Simulation summary

Hf4SnS3Se7 (#156) by PET-OMat-S+D3(BJ) (machine-learned potential) -> bulk modulus B 38 GPa
(010)-oriented BaPdCl4 surface (#60), film thickness 18.6 Å by HISS -> computed minimum direct band gap 3.994 eV
Sr3SbBr3 (#221), neutral V_Sb center, 28 atoms per supercell by DFT-r2SCAN -> computed maximum gap around the Fermi energy 1.204 eV, computed ε(lowest unoccupied) − ε(highest occupied) 0.000 eV
(010)-oriented ScCoP surface (#62), film thickness 7.4 Å by PBEsol+DMFT -> computed bandgap energy 0.00 eV
Co2Pt2Cu (#44) by GAM (remark: doubtful: it includes the strain energy of another functional's geometry) -> enthalpy of formation 0.03 eV atom⁻¹
(11-20)-oriented CoOsF6 surface (#148), film thickness 13.0 Å by r2SCAN+rVV10 -> electron affinity (EA) 6.08 eV
In3Ga2AlGeSb5 (#42), middle dopant pair by DFT-r2SCAN -> a-axis lattice constant 8.701 Å, b 8.876 Å, c 38.37 Å, minimum distance between the two germanium atoms 6.309 Å
Co3AuSn2 (#164) by r2SCAN+rVV10 -> D(E) averaged from about 0.2 eV below to about 0.2 eV above EF 0.469 states/eV per atom, spin polarization near EF -31.83 %, largest local magnetic moment (spin contribution) 1.252 μ_B
La2Pd4InSi3 (P-4m2), Pt substituting for Pd (site 3 of 3), 1 in 16 by DFT-HSE06 -> D(E) averaged from about 0.4 eV below to about 0.4 eV above EF 0.441 states/eV per atom
LiAgScAlSe4 (#82) by DFT-PBEsol -> hole effective mass (harmonic mean over directions) 2.328 m0, shear modulus (VRH average) 10.38 GPa, E_VRH 28.90 GPa, elastic stiffness c11 53.94 GPa, elastic stiffness c12 42.37 GPa, elastic stiffness c13 39.14 GPa
(10-10)-oriented La3Pd2CuAl3 surface (#189), film thickness 12.5 Å by DFT-PBEsol -> workfunction 2.64 eV
CsLiTeBr6 (#149) by BLYP+D3(BJ) -> V/N 37.5 Å^3/atom
Nb4VSn2 (#166) by SevenNet-0 (machine-learned potential) -> enthalpy of formation -0.01 eV atom⁻¹
CdZnSSe (P3m1), neutral Zn-on-Cd antisite (next to 4 Se), 48-atom cell, from the pure elements by r2SCAN+D4 -> defect formation energy -0.36 eV
Pt3Au2 (#164), Cd_Au center, 1 out of 14 by DFT-HSE06 (remark: doubtful: it includes the strain energy of another functional's geometry) -> substitution energy E_sub -1.26 eV
rhombohedral β-CuCNS, Mo_Cu center, 1 out of 8 by DFT-PBEsol -> total spin magnetic moment of the cell 1 μ_B, largest local magnetic moment (spin contribution) 0.340 μ_B